Computed values

compound	system	functional	remark	valence band maximum below the vacuum level [eV]
SnSb2Te4	sheet, -1% biaxial strain in its plane	rSCAN	-	4.76
HfPt3Se8	2D slab, under an in-plane biaxial strain of +2.4%	optB86b-vdW	-	5.60
GeSSe	sheet	HSE06+SOC	doubtful	6.38
InTe	2D slab, under an in-plane biaxial strain of +1%	LDA	-	5.57
Ga4TeSeS2	2D slab	PBE+D3(BJ)	doubtful	5.27
GeAsSe	2D slab, under an in-plane biaxial strain of +2%	HSE06+D3(BJ)	-	6.25
CaZnCl4	sheet	HSE06@PBE	-	9.00
GeSb2Te4	2D slab, under an in-plane biaxial strain of +0.75%	PBEsol	doubtful	4.62
SiPH6F	sheet	LDA	doubtful	7.27
Sb2Te2Se	2D slab, under an in-plane biaxial strain of +2%	HSE06@PBE	-	5.25
H4MgCdO4	sheet, +1% biaxial strain in its plane	r2SCAN	-	4.49
Mg2SiSe6S	2D slab, under an in-plane biaxial strain of -1.5%	PBE	doubtful: the cells may differ in a second way, such as a distortion that only some of them made, so their differences needn't come from the stated change	5.93
InS	2D slab, under an in-plane biaxial strain of -0.5%	HSE06@PBE	-	6.18
ScGe2SbS5	sheet, +2% biaxial strain in its plane	HSE06	doubtful	6.77
W3S4Se2	2D slab, uniaxially strained by +3% along a shortest lattice vector, transverse dimensions unchanged	PBEsol	doubtful	5.31
As2Se3	2D slab, +2.4% uniaxial strain along the shortest lattice vector	WC	-	5.25
V2Se3Te	2D slab	r2SCAN	doubtful	5.21
GeSe	2D slab	PW91	-	4.79
Ga2TeSe	sheet, +2% uniaxial strain along a shortest lattice vector, other dimensions held	r2SCAN	doubtful	5.95
Ga4Se3S	2D slab, under an in-plane biaxial strain of -0.5%	SCAN	-	6.23
CdTiCl6	sheet, +1.6% biaxial strain in its plane	HSE06	-	8.76
MoSSe	2D slab	LAK	doubtful	6.20
MoW3Se6Te2	2D slab	PBE0@PBE	doubtful	5.31
InGaSSe	2D slab	PBE	doubtful	6.03